First-principles data

## CHC(CF3)O_ads on iridium (100)
r2SCAN+rVV10//rev-vdW-DF2 results
remark: the same calculation in rev-vdW-DF2 missed its lab check
formation energy (against CH4(g), H2O(g), HF(g) and H2(g)): 4.13 eV

## 4H-SiC [P63mc], Ca on C's site, 4H polytype, hexagonal (h) C site, charge +3, 1 unpaired electron, Ca relaxed off the site, no free-carrier scattering, 1e20 defects/cm³
HSE06 (partly with r2SCAN force constants) + T-matrix and Boltzmann transport results
remark: the same calculation in r2SCAN missed its lab check on dopants that give free carriers; leaves out scattering by the defect's spin or reorientation; rough, as its electronic state depends on the k-points
mean phonon-defect scattering rate from the mass change alone (2 THz): 0.075 ns⁻¹
mean phonon-defect scattering rate from the mass change alone (3 THz): 0.42 ns⁻¹
mean phonon-defect scattering rate from the mass change alone (4 THz): 1.5 ns⁻¹
mean phonon-defect scattering rate from the mass change alone (6 THz): 13 ns⁻¹
mean phonon-defect scattering rate from the mass change alone (8 THz): 70 ns⁻¹
mean phonon-defect scattering rate from the mass change alone (12 THz): 29 ns⁻¹